DFT results

We ran PBEsol on r2SCAN+rVV10 geometries on perovskite BaZrO3 with 1 substitutional Ba_Zr and 1 V_O in 8 formula units (lowest arrangement found, stress-free, space group P1, pseudocubic axes a ≤ b ≤ c) (remark: not checked against measurements) and found that its average Born effective charge of Ba along the a axis is 2.72 e, its average Z*bb(Ba) is 2.83 e, its mean Born effective charge Z*cc of Ba is 2.83 e, its average Born effective charge of Zr along the a axis is 5.57 e, its average Z*bb(Zr) is 5.76 e and its mean Born effective charge Z*cc of Zr is 5.76 e. We ran PBEsol on r2SCAN+rVV10 geometries on the Ruddlesden-Popper phase Ba4Ti3O10 ((001) film at +2% biaxial strain, space group Fmm2, the ideal Ruddlesden-Popper cell's axes a ≤ b) (remark: not checked against measurements) and found that its average Born effective charge of Ba along the a axis is 2.75 e, its average Z*bb(Ba) is 2.75 e, its mean Born effective charge Z*cc of Ba is 2.84 e, its average Born effective charge of Ti along the a axis is 5.49 e, its average Z*bb(Ti) is 5.49 e and its mean Born effective charge Z*cc of Ti is 5.87 e.